Simulation summary

According to r2SCAN+D3(BJ)-ATM, BaScO2I in Cmcm has a computed band gap of 3.59 eV.